Crystal & System & Theory & Electronic density of states near the Fermi level (within about 0.2 eV) [states/eV per atom] \\
\hline
Sn$_2$Al$_3$PtCa$_3$ & (10$\bar{1}$0) thin film, ca. 12 Å thick, in the ordered crystal's own setting, outermost Ca sites occupied by Mg & HSE06 & 0.296 \\